DFT results

Compound & Space group & Method & Remark & Transverse speed of sound in a polycrystal [km/s] & Elastic Debye temperature [K] \\
\hline
Hf3TiW4As8 & Cm & PET-OMAD-S (machine-learned potential) & - & 2.668 & 341.3 \\
rhombohedral Lu₆IrO₁₂ (lutetium iridium oxide) & No. 148 & DFT-PBEsol & - & 2.668 & 382.0 \\
tetragonal Mg-Mo-Ni-Rh compound MgMo₂Ni₂Rh & No. 107 & MACE-MPA-0 (machine-learned potential) & - & 2.908 & 401.7 \\
YCoSb2 & P4/nmm & DFT-PBEsol & - & 2.417 & 289.2 \\
Cs2Rb2K4Pd3PtTe8 & P1 & MACE-MPA-0 (machine-learned potential) & - & 1.234 & 124.6 \\
Ba4PdRh7Cd4 & Cm & PET-OMat-S (machine-learned potential) & - & 1.347 & 150.9 \\
orthorhombic GdPd₂Ga₂Si (gadolinium palladium gallium silicide) & No. 65 & PET-OMat-S (machine-learned potential) & - & 2.520 & 321.9 \\
orthorhombic Mn2 O8 S1 Se1 & No. 38 & SevenNet-l3i5 (machine-learned potential) & - & 2.769 & 387.5 \\
triclinic As3 Be1 Mg1 P1 Si2 & No. 1 & PET-OMAD-S (machine-learned potential) & - & 3.276 & 397.7 \\
tetragonal Sr₂Ca₃Bi₂O₂ (strontium calcium bismuth oxide) & No. 115 & DFT (r2SCAN) & - & 2.384 & 265.2 \\
monoclinic Ca2 In1 La1 S2 Se2 & No. 10 & DFT-PBEsol & - & 2.329 & 261.3 \\
tetragonal Ta-V-Cr-Co compound Ta₃VCr₂Co₂ & No. 107 & PET-OMat-S (machine-learned potential) & - & 2.379 & 330.4 \\
monoclinic La8 P4 S2 Se1 & No. 12 & DFT-PBEsol & - & 2.667 & 292.4 \\
rhombohedral Al3 In2 P4 Sb1 & No. 160 & DFT-PBEsol & - & 3.046 & 350.1 \\
monoclinic Bi1 Co4 In4 Sb1 Sn2 & No. 6 & PET-OMat-S (machine-learned potential) & - & 1.960 & 239.2 \\
tetragonal Ir-Co-Al compound Ir₅CoAl₄ & No. 123 & DFT-PBEsol & - & 2.906 & 408.6 \\
monoclinic As3 F4 P1 Sr4 & No. 8 & PET-MAD-S 1.6 (machine-learned potential) & - & 2.229 & 271.6 \\
monoclinic Be4 C3 N8 Si1 & No. 5 & PET-OMAD-S+D3(BJ) (machine-learned potential) & - & 8.477 & 1484 \\
orthorhombic Ca-Ni-Cu-Ag compound Ca₂Ni₆CuAg₃ & No. 44 & PET-OMat-S (machine-learned potential) & - & 2.652 & 351.1 \\
Pd3Rh4PtAg4 & Cm & MACE-MPA-0 (machine-learned potential) & - & 2.162 & 288.0 \\
MgCd3SeTe3 & Pm & PET-OMAD-S+D3(BJ) (machine-learned potential) & - & 1.475 & 157.5 \\
trigonal C3 Ge2 S3 Si1 Zn3 & No. 157 & PET-OMat-S (machine-learned potential) & - & 3.960 & 528.0 \\
monoclinic As3 Bi2 La8 P1 Te2 & No. 12 & PET-OMAD-S (machine-learned potential) & - & 1.746 & 185.5 \\
tetragonal Zr-Nb-Mo-Ga compound Zr₈NbMoGa₆ & No. 121 & MACE-MPA-0 (machine-learned potential) & - & 2.802 & 348.1 \\
orthorhombic BaSr₃Rh₂H₁₀ (barium strontium rhodium hydride) & No. 25 & PET-OMat-S (machine-learned potential) & - & 2.198 & 297.8 \\
monoclinic Ge1 S4 Sc6 Sn1 & No. 12 & PET-OMat-S (machine-learned potential) & - & 2.821 & 350.2 \\
monoclinic As4 Se3 Te1 Ti2 Zr2 & No. 5 & PET-OMAD-S (machine-learned potential) & - & 2.985 & 366.4 \\
tetragonal Ru-Fe-Al compound Ru₄FeAl₅ & No. 123 & DFT-PBEsol & - & 3.806 & 537.9 \\
monoclinic Pd-Cu-In-Sn compound Pd₆Cu₆In₂Sn & No. 12 & PET-MAD-S 1.6 (machine-learned potential) & - & 1.689 & 231.9 \\
tetragonal V-Co compound VCo₈ & No. 139 & DFT-PBEsol & doubtful & 3.620 & 548.8 \\
orthorhombic Ca-Zn-Cd compound Ca₃ZnCd₃ & No. 44 & PET-MAD-S 1.6 (machine-learned potential) & - & 1.941 & 215.0 \\
B2 MoW & Pm-3m & SG4 & - & 3.115 & 414.7 \\